GGA-PBEsol predicts that a neutral Zr vacancy in ZrNi4P2 in P42/mnm (28-atom cell) has a DOS near E_F (about ±0.4 eV) of 0.682 states/eV per atom. PBEsol+DMFT predicts that an Ir substitutional on Pt (next to 3 Ni and 9 Pt) in Pt3Ni4 in R-3m (16.7% Ir doping) has a highest long-lived on-site d-electron moment in the paramagnetic (PM) phase of 0.452 Bohr magnetons and a highest instantaneous on-site magnetic moment of the d electrons of 1.058 Bohr magnetons. GGA-PBEsol gives a N substitutional on P (site 1 of 2) in SrV2P4O14 in P-1 (on 1 of 8 sublattice sites) an energy of substitution of 8.11 eV. HSE gives NbIrIn(10-10) in P-62m (6.7 Å thick film) a work function φ of 4.39 eV. HSE gives Sc5SeS5(0 1 0) in P-1 (10.9 Å thick film) (remark: doubtful: it includes the strain energy of another functional's geometry) a surface energy of 1.46 J m-2. r²SCAN predicts that PdPtBi2 in P-3m1 has a length of lattice vector a of 4.333 Å, a lattice constant c of 5.629 Å, a density of 13.05 g/cm³, an average nearest-neighbour interatomic distance of 2.835 Å and a mean bond length at the Pd site for 8-fold coordination of 2.868 Å. LDA predicts that neutral Pd on the Br site in K5PdO2Br in P4/mmm (vs. pure elements, 36 atoms/cell) (remark: doubtful: it includes the strain energy of another functional's geometry) has a formation energy E_f of 5.28 eV. r²SCAN gives a neutral Ag vacancy in Sr2AgZn in P4/mmm (32-atom cell) an average outward relaxation of the first-neighbor shell around the defect of 0.025 Å and a displacement d_max of the most displaced host atom of 0.025 Å. HSE predicts that LaNiIn(10-10) in P-62m (6.4 Å thick film) (remark: doubtful: it includes the strain energy of another functional's geometry) has a surface energy of 1.09 J m-2. r²SCAN predicts that a neutral Pd vacancy in PtPdAuBi in F-43m (32-atom cell) (remark: doubtful) has a DOS near E_F (about ±0.4 eV) of 0.363 states/eV per atom. r²SCAN gives an Ag substitutional on Ni (12-fold site) in TiNi5Si in P4/mmm (on 1 of 20 sublattice sites) a length of lattice vector a of 3.662 Å, a lattice constant c of 6.252 Å, an avg. dopant–NN distance (12 neighbors) of 2.615 Å and a per-atom volume change ΔV/V_0 of 2.306 %. GGA-PBEsol predicts that a neutral Ga-on-Al antisite (next to 2 Al and 10 Ga) in Ga7Al3 in P-1 (30-atom cell, Ga-rich) has a formation energy E_f of 0.05 eV. HSEsol gives W2Ru3Ir3 in Pm a DOS near E_F (about ±0.4 eV) of 0.328 states/eV per atom. r²SCAN gives zircon-type gadolinium vanadate(1 0 0) (10.8 Å thick film) an IP of 7.51 eV. Stillinger-Weber (force field) gives Cd2Zn3SSe4 in C2 an average volume per atom of 24.1 Å3/atom. r²SCAN predicts that PtNiGe2(0 1 0) in P21/m (9.0 Å thick film) has a work function φ of 4.87 eV. HSE predicts that CaCuSn(10-10) in P-62m (12.7 Å thick film) (remark: doubtful: it includes the strain energy of another functional's geometry) has a surface energy of 0.89 J m-2. GGA-PBEsol predicts that a neutral Sb monovacancy in VFeSb in P63/mmc (36-site supercell) has a DOS near E_F (about ±0.4 eV) of 1.199 states/eV per atom, a spin polarization near E_F of -6.10 %, a total magnetization of the cell of 4.516 Bohr magnetons and a max. atomic spin moment m_s of 2.031 Bohr magnetons. r²SCAN predicts that Zn substituting for Cd in Ag2CdSiS4 in Pmn21 (1 in 4) has an energy of substitution of -0.15 eV. LDA gives a neutral O monovacancy (site 3 of 4) in willemite-type zinc germanate (42-site supercell) a calculated largest eigenvalue gap in the neighborhood of the Fermi level of 1.852 eV and a calculated HOMO-LUMO gap of 1.852 eV. In experiments on undoped Zn2GeO4 (R-3), the band gap is 4.9 eV (300 K). GGA-PBEsol predicts that CaCu3SiGe3O12 in R-3 (remark: doubtful) has a m_e* of 4.62 m₀. SCAN gives a sheet of Ca2MnBr6 in C2/m (1 layer) an IP of 6.86 eV. r²SCAN gives SrCaAg2(1 1 0) in P4/mmm (8.0 Å thick film) a surface energy of 0.61 J m-2. GGA-PBEsol predicts that Y2ZnIn(1 1 0) in P4/mmm (7.6 Å thick film) has a work function φ of 3.71 eV. BEEF-vdW gives a Cd substitutional on Al in Ni7Al in Fm-3m (on 1 of 4 sublattice sites) an energy of substitution of 2.36 eV. GGA-PBEsol predicts that a neutral Fe vacancy in CaFe2Al3 in Cmcm (24-atom cell, from the pure elements) has a formation energy E_f of 1.44 eV. MVS gives the (001) surface of TaPt in Pmma (9.9 Å film) a work function φ of 3.91 eV. MS1 gives Y substituting for Hf in Hf2CSn in R-3m (1 in 14) a DOS near E_F (about ±0.4 eV) of 0.410 states/eV per atom. SevenNet-l3i5+D3(BJ) (machine-learned potential) predicts that neutral H in an interstitial position in In2NP in P3m1 (vs. pure elements, 32 atoms/cell) has a formation energy E_f of -0.38 eV. BEEF-vdW predicts that the (110) surface of Ti3TaNb in C2/m (12.8 Å film) has a DOS near E_F (about ±0.2 eV) of 1.593 states/eV per atom. SCAN gives Ta3Zr3GaBi2 in P-62m (remark: doubtful: the cell's symmetry or starting geometry may have kept it from a lower structure) a heat of formation of -0.24 eV/atom. r2SCAN+D3(BJ)-ATM predicts that Mo3WSe8 in Imm2 (remark: doubtful: it includes the strain energy of another functional's geometry) has a heat of formation of -0.72 eV/atom.